{"formula": "hexagonal BaMg2 (10-10)", "sg": "No. 194", "xc": "r²SCAN", "work function Φ [eV]": 2.34}
{"formula": "Zr2Al3", "sg": "Fdd2", "case": "(120) surface", "xc": "r2SCAN+rVV10", "work function Φ [eV]": 4.32}
{"formula": "orthorhombic Ba4BiS2 (023)", "sg": "No. 63", "xc": "r2SCAN+rVV10", "work function Φ [eV]": 2.20}
{"formula": "Sc5Ni4Si6", "sg": "Immm", "case": "(123) surface, no spin", "xc": "r²SCAN", "work function Φ [eV]": 4.09}